crystal & case & theory & remark & modification-induced vacuum level shift, measured against the potential deep inside the slab [eV] \\
\hline
hydroxylated bixbyite In$_2$O$_3$(111) surface bearing 3.4 bridging OH/nm², after 1.1 OH/nm² were substituted by Br & cell area 1.78 nm² & rev-vdW-DF2//r²SCAN+rVV10 & - & 0.67 \\
reconstructed, initially clean β-Si$_3$N$_4$(0001) slab with 3 Cl substituted for each of 0.7 N atoms per nm² & cell area 1.50 nm² & HSE06//r²SCAN+rVV10 & a rebuilt layer, which a real surface needn't reach & 0.19 \\
fluorinated α-Al$_2$O$_3$(0001) (15.3 bridging F/nm²) after adsorption of 0.7 HF/nm² & cell area 1.37 nm² & RPBE//r²SCAN+rVV10 & - & 0.43 \\
rearranged form of bare monoclinic HfO2(001), after replacing 11.4 O per nm² by S & cell area 1.05 nm² & RPBE//r²SCAN+rVV10 & a rebuilt layer, which a real surface needn't reach & 0.42 \\
AlN(0001) surface with 3/4 ML NH$_2$ and 1/4 ML NH$_3$ atop Al, after substitution of F for 9.0 NH$_2$ per nm² & cell area 1.00 nm² & rev-vdW-DF2//r²SCAN+rVV10 & the polar slab has an unscreened field & 1.72 \\
Br-adsorbed Ge(100) (θ = 4.7 Br/nm², clean starting surface: p(2×2), buckled dimers) & cell area 1.28 nm² & r²SCAN+rVV10 & this method missed its lab check on level shifts & 0.99 \\
initially clean Si(100)-p(2×2) with buckled dimers after adsorption of 6.8 HF molecules per nm² & cell area 1.18 nm² & HSE06//r²SCAN+rVV10 & a rebuilt layer, which a real surface needn't reach; r2SCAN+rVV10 missed its lab check on level shifts & 0.65 \\
hydroxylated rutile SnO2(110), with 4.7 terminal OH and 4.7 bridging OH per nm², after replacing 4.7 OH per nm² by F & cell area 1.29 nm² & RPBE//r²SCAN+rVV10 & sensitive to the slab's thickness & 1.11 \\
pristine monoclinic ZrO$_2$(-111) slab after swapping 6.8 O atoms per nm² for 2 Br atoms each & cell area 1.33 nm² & HSE06//r²SCAN+rVV10 & a rebuilt layer, which a real surface needn't reach & 1.44 \\
Si0.5Ge0.5(100), with OH on each dimer's Si and H on its Ge, on alternate sides of the row, after replacing 2.4 OH per nm² by F & cell area 1.23 nm² & RPBE//r²SCAN+rVV10 & one random arrangement of the alloy; r2SCAN+rVV10 missed its lab check on level shifts & 0.67 \\
reconstructed, initially clean β-Ga$_2$O$_3$(010) slab with 2 F substituted for each of 10.2 O atoms per nm² & cell area 1.37 nm² & HSE06//r²SCAN+rVV10 & a rebuilt layer, which a real surface needn't reach & 0.89 \\
4H-SiC(0001), with one H on each top Si atom, after replacing 12.2 H per nm² by F & cell area 0.98 nm² & rev-vdW-DF2//r²SCAN+rVV10 & a rebuilt layer, which a real surface needn't reach; on the hexagonally stacked one of this polytype's two terraces; r2SCAN+rVV10 missed its lab check on level shifts & 2.18 \\
initially bare GaN(10-10), after replacing 2.0 N per nm² by 3 Cl each & 0.99 nm² cell & r²SCAN+rVV10 & - & 1.96 \\
α-cristobalite SiO2(101) with 4.9 single silanols per nm², after adsorbing 4.9 HF per nm² & 1.63 nm² cell & r²SCAN+rVV10 & - & 1.01 \\
(111)-oriented bixbyite Y$_2$O$_3$ hydroxylated to 3.1 bridging OH per nm² and then covered with 2.1 adsorbed HF per nm² & cell area 1.94 nm² & r²SCAN+rVV10 & - & -0.59 \\
monolayer MoS$_2$ + 8.6 H/nm² adsorbed & cell area 1.40 nm² & r²SCAN+rVV10 & a rebuilt layer, which a real surface needn't reach & -0.39 \\